- SnGaPd4Mn2 [R-3m]: r2SCAN magnetisation 0.83 T, spin polarisation at Fermi level -1 %
- Mg3YCs2F12 [R-3m]: r2SCAN magnetisation 0.039 T, spin polarisation at Fermi level -100 %
- Sc11Rh4In9 [Cmmm]: r2SCAN magnetisation 0.021 T, spin polarisation at Fermi level 1 %
- CuRhCoHf [Pmmm]: r2SCAN magnetisation 0.17 T, spin polarisation at Fermi level -82 %
- Mg4La3Ge4 [Immm]: r2SCAN magnetisation 0.031 T, spin polarisation at Fermi level 29 %
- TlLa3 [Pm-3m]: r2SCAN magnetisation 0.094 T, spin polarisation at Fermi level 17 %
- RuCo4Sc [F-43m]: r2SCAN magnetisation 1.22 T, spin polarisation at Fermi level -49 %
- C20H28CuNa2O26 [C2/m]: r²SCAN+rVV10 magnetisation 0.016 T
- PtY8 [P-62m]: r2SCAN magnetisation 0.048 T, spin polarisation at Fermi level -18 %
- C14H26Cu2N4O10 [P-1]: r²SCAN+rVV10 magnetisation 0.047 T
- TaRuAgO6 [P312]: r2SCAN magnetisation 0.21 T, spin polarisation at Fermi level 97 %
- NpH3F9 [Cc]: r²SCAN+rVV10 magnetisation 0.064 T
- Sn2MnCuTe5 [Cmc21]: r²SCAN+rVV10 magnetisation 0.14 T, spin polarisation at Fermi level 35 %
- Fe3Ni7Pd2 [C2/m]: r2SCAN magnetisation 1.21 T, spin polarisation at Fermi level -68 %
- Tc2Tl3NaO8 [C2/m]: r2SCAN magnetisation 0.095 T, spin polarisation at Fermi level 100 %
- CsRb2PuBr6 [P21/c]: r²SCAN+U magnetisation 0.14 T